crystal, symmetry, system, method, remark, formation energy [eV per atom]
Ga3Sb2As, "P-4m2, no. 115", -, PBEsol+D3(BJ), -, -0.12
B2TaNbO8, "I-4m2, no. 119", 1/1 SL, rSCAN, doubtful: it includes the strain energy of another functional's geometry, -2.87
LT-PtTiGe, -, -, PBE, -, -0.85
Co4ZrHf, "F-43m, no. 216", 1/1 SL, r²SCAN, -, -0.18
Al4P2AsSb, "I-4, no. 82", -, PET-OMat-S (machine-learned potential), -, -0.44
Ni2SeS, "R3m, no. 160", 2/2 SL, PET-OMat-S (machine-learned potential), -, -0.31
WMoN2, "P3m1, no. 156", 2/2 SL, PET-OMat-S (machine-learned potential), -, -0.39
Cu2RbCsS4, "C2/m, no. 12", 2/2 SL, PBEsol, -, -0.58